- Ag (I4/mmm): PW91 D(E) averaged from about 0.4 eV below to about 0.4 eV above E_F 0.268 states/eV per atom
- Mg4InSb (R-3m): DFT (PBEsol) D(E) averaged from about 0.4 eV below to about 0.4 eV above E_F 0.226 states/eV per atom
- VNbO4 (Imm2): DFT (PBEsol) D(E) averaged from about 0.4 eV below to about 0.4 eV above E_F 0.310 states/eV per atom, DOS spin polarization near E_F 65.64 %, maximum spin magnetic moment on a single atom 1.538 Bohr magnetons
- moncheite (PtTe2), neutral hydrogen interstitial defect (H_i), 27-atom cell: r2SCAN+D3(BJ) D(E) averaged from about 0.4 eV below to about 0.4 eV above E_F 0.351 states/eV per atom
- LiFe2ZnAs2 (P4mm), nickel atom occupying a lithium lattice site (Ni_Li), 1 in 4: DFT (r2SCAN) D(E) averaged from about 0.4 eV below to about 0.4 eV above E_F 0.602 states/eV per atom
- Cu3Ru (Pm-3m): DFT (r2SCAN) D(E) averaged from about 0.4 eV below to about 0.4 eV above E_F 0.904 states/eV per atom
- MoSiC2 (P3m1): PBE+SOC D(E) averaged from about 0.4 eV below to about 0.4 eV above E_F 0.412 states/eV per atom
- CaF2-type NiSi2, iron atom occupying a nickel lattice site (Fe_Ni), 1 in 8: DFT-LDA D(E) averaged from about 0.4 eV below to about 0.4 eV above E_F 0.217 states/eV per atom
- TiMo2TaS8 (Pmm2): r2SCAN+D3(BJ) D(E) averaged from about 0.4 eV below to about 0.4 eV above E_F 0.446 states/eV per atom
- ordered W0.5Mo0.5N (P3m1), tin atom occupying a tungsten lattice site (Sn_W) (site 2 of 2), 12.5% Sn: DFT-LDA D(E) averaged from about 0.4 eV below to about 0.4 eV above E_F 0.358 states/eV per atom
- CuBi (P63/mmc): DFT (PBE) (remark: doubtful: the average over energy may be far from the value at the Fermi level itself, and can even change the other way) D(E) averaged from about 0.4 eV below to about 0.4 eV above E_F 0.405 states/eV per atom
- ordered Zr0.5Ti0.5Si (Pmn2_1), germanium atom occupying a silicon lattice site (Ge_Si) (next to 2 Si, 3 Ti and 4 Zr), 1 in 16: DFT (PBEsol) D(E) averaged from about 0.4 eV below to about 0.4 eV above E_F 0.365 states/eV per atom
- Fe3WCo2Ni2 (Cmm2): DFT-LDA D(E) averaged from about 0.4 eV below to about 0.4 eV above E_F 1.173 states/eV per atom, DOS spin polarization near E_F -1.01 %, maximum spin magnetic moment on a single atom 1.979 Bohr magnetons
- ordered MoSe0.5Te1.5 (P2_1/m): rev-vdW-DF2 D(E) averaged from about 0.4 eV below to about 0.4 eV above E_F 0.369 states/eV per atom
- ordered Cd0.6Zn0.4O (R-3m), neutral oxygen vacancy defect (Vac_O) (site 2 of 3), 30-atom cell: vdW-DF-cx D(E) averaged from about 0.4 eV below to about 0.4 eV above E_F 0.051 states/eV per atom
- In3GaBr3 (Pm-3m), tin atom occupying a gallium lattice site (Sn_Ga), 1 in 4: DFT (r2SCAN) (remark: doubtful) D(E) averaged from about 0.4 eV below to about 0.4 eV above E_F 0.244 states/eV per atom
- Ta2NbSi6 (C222), zirconium atom occupying a niobium lattice site (Zr_Nb), 1 in 4: DFT (PBEsol) D(E) averaged from about 0.4 eV below to about 0.4 eV above E_F 0.305 states/eV per atom
- cubic Laves phase NaPt2, strontium atom occupying a sodium lattice site (Sr_Na), 1 in 8: DFT (PBEsol) D(E) averaged from about 0.4 eV below to about 0.4 eV above E_F 0.379 states/eV per atom
- TaS2, phosphorus atom occupying a sulfur lattice site (P_S) in a sheet, 1 in 24: RPBE (remark: doubtful) D(E) averaged from about 0.4 eV below to about 0.4 eV above E_F 0.603 states/eV per atom
- TiV3O8 (C2/m), bismuth atom occupying a vanadium lattice site (Bi_V) (site 2 of 2), 1 in 9: DFT (r2SCAN) D(E) averaged from about 0.4 eV below to about 0.4 eV above E_F 0.258 states/eV per atom, DOS spin polarization near E_F 98.90 %, net spin magnetisation per cell 7 Bohr magnetons, maximum spin magnetic moment on a single atom 0.867 Bohr magnetons
- YSc7N8 (C2/m), O substituting for N (site 3 of 4), 6.25% O: AM05 D(E) averaged from about 0.4 eV below to about 0.4 eV above E_F 0.075 states/eV per atom
- Ti3VSi2Ge2 (Pmmm): DFT (PBE) D(E) averaged from about 0.4 eV below to about 0.4 eV above E_F 0.686 states/eV per atom
- In2GaSb3 (P3m1): AM05 D(E) averaged from about 0.4 eV below to about 0.4 eV above E_F 0.043 states/eV per atom
- B2 TiRu (Pm-3m), neutral N interstitial, 32-atom cell: DFT (r2SCAN) D(E) averaged from about 0.4 eV below to about 0.4 eV above E_F 0.272 states/eV per atom